crystal	space group	case	method	result
Ga₆N₂P₃As	P3m1, trigonal	-	HSEsol	theoretical gap between filled and empty levels 0.000 eV
NiCu₂Al	I4/mmm, tetragonal	aluminum-site germanium (Ge_Al), 20% Ge doping	LDA	density of states within about 0.4 eV of the Fermi level 0.419 states/eV per atom